[DFT (PBEsol)] Y₂CS (#194) (remark: without LO-TO splitting): top optical phonon = 537 cm⁻¹
[HISS] CeSnO₄ (#123), (001) biaxial strain, ε∥ = -4.5%, ε⊥ = 0: theoretical band gap = 3.23 eV
[PET-OMAD-S (machine-learned potential)] Hf2AuC (R3m): volume = 16.0 Å³ per atom
[r2SCAN meta-GGA] Y₂IrNi₃ (#166): energy of formation = -0.54 eV per atom
[DFT (PBEsol)] TaNiCu2 (P4/mmm) (remark: without LO-TO splitting): top optical phonon = 262 cm⁻¹
[PET-OMAD-S (machine-learned potential)] Ti2Pt2SnSi (P-4m2): shear modulus (Hill average) = 64.47 GPa, Young's modulus (Hill average) = 170.1 GPa, highest zone-centre vibration of the computed cell = 346.1 cm⁻¹, energy of mixing from TiPtSn and TiPtSi in the F-43m structure = 18.18 meV/atom, Poisson's ratio (Hill average) = 0.319, longitudinal speed of sound in a polycrystal = 4.990 km/s
[HSE06+D3] Se₂S (#5), (010) biaxial strain, ε∥ = +1%, ε⊥ = 0: lowest optical phonon at the zone centre (negative if imaginary) = 81.99 cm⁻¹
[r2SCAN meta-GGA] CoIn (#221) (remark: without LO-TO splitting): top optical phonon = 201 cm⁻¹
[optB88-vdW] Ga₃PAsSb (#20): volume = 25.0 Å³ per atom
[PBEsol+DMFT] CaNiC (P42/mmc): largest lasting moment of a d shell in the paramagnet = 0.069 μB, largest instantaneous moment of a d shell = 1.042 μB, mass enhancement of the quasiparticles = 1.161
[PBEsol+U] ZnPb₃S₄ (#12): theoretical band gap = 0.58 eV
[DFT (PBEsol)] LaTi₂Zn (#99): density = 6.268 g/cm³, mean distance to the nearest neighbour = 2.828 Å, lattice constant a = 3.082 Å, lattice constant c = 8.367 Å, mean distance from the Ti site to its first shell of neighbours = 3.033 Å
[SevenNet-l3i5 (machine-learned potential)] LaTlSSe (#187): volume = 31.1 Å³ per atom
[PET-OMAD-S (machine-learned potential)] ordered Sc₀.₄In₀.₄Al₀.₂N (#166): lowest optical phonon at the zone centre (negative if imaginary) = 90.77 cm⁻¹, mean lattice thermal conductivity at 300 K = 7.437 W/(m K), lattice thermal conductivity across the c axis at 300 K = 8.032 W/(m K), lattice thermal conductivity along the c axis at 300 K = 6.248 W/(m K), mean lattice thermal conductivity at 300 K with a single isotope of each element = 7.443 W/(m K)
[r2SCAN meta-GGA] Al4Sb3As (R-3m), at 1.5 GPa: density of states within about 0.2 eV of the Fermi level = 0.389 states/eV per atom
[HISS+SOC] LaAuGe (#187): theoretical band gap = 0.00 eV
[HSE06 hybrid DFT] PbSiGe2 (C2/m): energy of formation = 0.21 eV per atom
[r2SCAN meta-GGA] SrZnB₂O₅ (#5): theoretical smallest direct gap = 4.732 eV
[r2SCAN meta-GGA] Ca₂MgTe₂S (#71): volume = 27.7 Å³ per atom
[HSE06 hybrid DFT] ordered CdS₀.₇₅Te₀.₂₅ (#8), under uniaxial strain of -0.5% in the [100] direction: longest distance from S to its first shell of neighbours = 2.608 Å, mean transverse strain = 0.172 %
[DFT (PBEsol)] Y4Au3Cd (P4/mmm): lowest optical phonon at the zone centre (negative if imaginary) = 40.25 cm⁻¹
[r2SCAN meta-GGA] FeMnNi (#107), constrained to the FePdNi lattice: lowest optical phonon at the zone centre (negative if imaginary) = 182.2 cm⁻¹
[OFR2] PbGe₅ (#156): density of states within about 0.2 eV of the Fermi level = 0.112 states/eV per atom
[HSE06 hybrid DFT] ZrSnO4 (Cmmm), at 2 GPa: theoretical band gap = 4.02 eV